Simulation summary

1. dimolybdenum carbide [Pbcn, #60], structure optimized with r2SCAN, axes chosen so that b > c > a: HSE06 hybrid DFT (ρ₀λ)_a, constant mean free path 9.74 ×10⁻¹⁶ Ω m², resistivity–mean free path product for transport along b, constant-λ approximation 14.0 ×10⁻¹⁶ Ω m², ρ₀λ product along c (constant mean free path approximation) 9.62 ×10⁻¹⁶ Ω m², ρ_0λ from the directionally averaged conductivity in the constant-mean-free-path approximation 10.8 ×10⁻¹⁶ Ω m²
2. Sc5Re2C7 [Cmmm, #65], r2SCAN cell and atomic positions, with b > a > c: r2SCAN meta-GGA (ρ₀λ)_a, constant mean free path 16.5 ×10⁻¹⁶ Ω m², resistivity–mean free path product for transport along b, constant-λ approximation 142 ×10⁻¹⁶ Ω m², ρ₀λ product along c (constant mean free path approximation) 25.1 ×10⁻¹⁶ Ω m², ρ_0λ from the directionally averaged conductivity in the constant-mean-free-path approximation 27.9 ×10⁻¹⁶ Ω m²
3. Heusler Ni2ZrGa, r2SCAN-relaxed structure: LAK (remark: the lattice has imaginary phonons at 295 K in one or more functionals) ρλ at constant λ 10.4 ×10⁻¹⁶ Ω m²
4. ε-zirconium dihydride, r2SCAN-relaxed structure: GGA-PBEsol (ρ₀λ)_a, constant mean free path 19.7 ×10⁻¹⁶ Ω m², ρ₀λ product along c (constant mean free path approximation) 17.6 ×10⁻¹⁶ Ω m², ρ_0λ from the directionally averaged conductivity in the constant-mean-free-path approximation 18.9 ×10⁻¹⁶ Ω m²
5. LaOs2B2 [Fddd, #70], r2SCAN-relaxed structure, a < b < c: LAK (ρ₀λ)_a, constant mean free path 46.1 ×10⁻¹⁶ Ω m², resistivity–mean free path product for transport along b, constant-λ approximation 19.7 ×10⁻¹⁶ Ω m², ρ₀λ product along c (constant mean free path approximation) 22.0 ×10⁻¹⁶ Ω m², ρ_0λ from the directionally averaged conductivity in the constant-mean-free-path approximation 25.4 ×10⁻¹⁶ Ω m²
6. SrNiIn4 [Cmcm], r2SCAN structure, axes a < c < b: r2SCAN meta-GGA (ρ₀λ)_a, constant mean free path 12.0 ×10⁻¹⁶ Ω m², resistivity–mean free path product for transport along b, constant-λ approximation 23.4 ×10⁻¹⁶ Ω m², ρ₀λ product along c (constant mean free path approximation) 17.4 ×10⁻¹⁶ Ω m², ρ_0λ from the directionally averaged conductivity in the constant-mean-free-path approximation 16.3 ×10⁻¹⁶ Ω m²
7. YNiSn [Pnma, #62], structure optimized with r2SCAN, axes chosen so that c > a > b: r²SCAN with spin–orbit coupling (ρ₀λ)_a, constant mean free path 22.3 ×10⁻¹⁶ Ω m², resistivity–mean free path product for transport along b, constant-λ approximation 12.0 ×10⁻¹⁶ Ω m², ρ₀λ product along c (constant mean free path approximation) 25.5 ×10⁻¹⁶ Ω m², ρ_0λ from the directionally averaged conductivity in the constant-mean-free-path approximation 17.9 ×10⁻¹⁶ Ω m²
8. CrB-type vanadium monoboride: GGA-PBEsol (remark: not checked against measurements) (ρ₀λ)_a, constant mean free path 17.0 ×10⁻¹⁶ Ω m², resistivity–mean free path product for transport along b, constant-λ approximation 11.3 ×10⁻¹⁶ Ω m², ρ₀λ product along c (constant mean free path approximation) 11.3 ×10⁻¹⁶ Ω m², product of bulk resistivity and electron mean free path, averaged over current directions, with constant mean free path 12.7 ×10⁻¹⁶ Ω m²
9. PdSn [Pnma], r2SCAN structure, axes b < a < c: r2SCAN meta-GGA (ρ₀λ)_a, constant mean free path 15.3 ×10⁻¹⁶ Ω m², resistivity–mean free path product for transport along b, constant-λ approximation 15.5 ×10⁻¹⁶ Ω m², ρ₀λ product along c (constant mean free path approximation) 20.5 ×10⁻¹⁶ Ω m², ρ_0λ from the directionally averaged conductivity in the constant-mean-free-path approximation 16.8 ×10⁻¹⁶ Ω m²
10. Al5Mo [R-3c, #167]: RPBE (remark: not checked against measurements) (ρ₀λ)_a, constant mean free path 23.1 ×10⁻¹⁶ Ω m², ρ₀λ product along c (constant mean free path approximation) 20.2 ×10⁻¹⁶ Ω m², product of bulk resistivity and electron mean free path, averaged over current directions, with constant mean free path 22.1 ×10⁻¹⁶ Ω m²
11. Zr5Pt3 [P6_3/mcm, #193], r2SCAN-relaxed structure: GGA-PBEsol (ρ₀λ)_a, constant mean free path 24.6 ×10⁻¹⁶ Ω m², ρ₀λ product along c (constant mean free path approximation) 9.19 ×10⁻¹⁶ Ω m², ρ_0λ from the directionally averaged conductivity in the constant-mean-free-path approximation 15.8 ×10⁻¹⁶ Ω m²
12. α-magnesium, r2SCAN-relaxed structure: GGA-PBEsol (ρ₀λ)_a, constant mean free path 9.74 ×10⁻¹⁶ Ω m², ρ₀λ product along c (constant mean free path approximation) 8.87 ×10⁻¹⁶ Ω m², ρ_0λ from the directionally averaged conductivity in the constant-mean-free-path approximation 9.43 ×10⁻¹⁶ Ω m²